1. Ga4PN3 in P-43m: PET-MAD-S 1.6+D3(BJ) (machine-learned potential) energy of mixing from GaN and GaP in the F-43m structure 209.4 meV/atom